formula & symmetry & functional & result & experimental value \\
\hline
SrGe4O9 & P321 & DFT (r2SCAN) & density 4.87 g/cm³; energy above competing phases -7 meV/atom; cohesive energy 5.14 eV/atom & - \\
Ir3Ru3V2 & P-6m2 & DFT (r2SCAN) & density 14.99 g/cm³; energy above competing phases 20 meV/atom; cohesive energy 6.56 eV/atom; states at Fermi level 1.02 per eV per atom & - \\
Ni4(NO2)(NO3)7 & P1 & r2SCAN+U+rVV10 & density 3.27 g/cm³; energy above competing phases 34 meV/atom & - \\
Ti3S7 & P-3 & r2SCAN+rVV10 & density 3.13 g/cm³; cohesive energy 4.80 eV/atom; states at Fermi level 0.366 per eV per atom & - \\
RhMnSc2 & Fm-3m & DFT (r2SCAN) & density 5.71 g/cm³; energy above competing phases 88 meV/atom; cohesive energy 4.68 eV/atom; states at Fermi level 0.58 per eV per atom & - \\
In12ZnEuSe7S7 & P1 & r2SCAN+rVV10 & density 4.98 g/cm³; energy above competing phases 160 meV/atom; cohesive energy 3.39 eV/atom & - \\
KTaB2O6 & Cmc21 & DFT (r2SCAN) & density 3.83 g/cm³; energy above competing phases 97 meV/atom; cohesive energy 6.51 eV/atom & - \\
orthorhombic CaF2 & - & r2SCAN+rVV10 & density 3.58 g/cm³; energy above competing phases 24 meV/atom; cohesive energy 5.59 eV/atom & CaF2 (Fm-3m): cohesive energy 370 kcal/mol (total bonding energy per mole of formula units); CaF2 (fluorite, Fm-3m): density 3.2 g/cm³ (colorless) \\
PtPdK4As4 & C2/m & r2SCAN+rVV10 & density 4.60 g/cm³; energy above competing phases 2 meV/atom; cohesive energy 3.26 eV/atom & - \\
VCoSb & Pmm2 & DFT (r2SCAN) & density 7.86 g/cm³; energy above competing phases 49 meV/atom; cohesive energy 4.17 eV/atom; states at Fermi level 0.63 per eV per atom & - \\
Pt5RhGe2 & P2_1/m & DFT (r2SCAN) & density 16.84 g/cm³; energy above competing phases 24 meV/atom; cohesive energy 5.53 eV/atom; states at Fermi level 0.70 per eV per atom & - \\
La2OSe2 & P2_1/c & DFT (r2SCAN) & density 5.66 g/cm³; cohesive energy 5.98 eV/atom & - \\